Computed values

[PBEsol] ordered Al1.5Ga0.5O3 [R-3]: cell volume per atom = 8.9 Å^3/atom
[PW91] MoCrAl [I4mm], (110) slab, 8.8 Å slab (remark: doubtful): calculated VBM–CBM gap = 0.00 eV
[MEAM (force field)] NiCu2 [Immm], (100) slab, 3.7 Å slab: surface energy σ = 1.54 J m-2
[r2SCAN0] LaCeCl6 [P-6] (remark: doubtful): calculated largest E_g near the Fermi energy = 5.378 eV